{"formula": "Ba3Sc2IrO9", "sg": "Immm", "xc": "derived from Berry phases for the Born charges (r2SCAN)", "largest principal Born effective charge of Sc [e]": 5.91}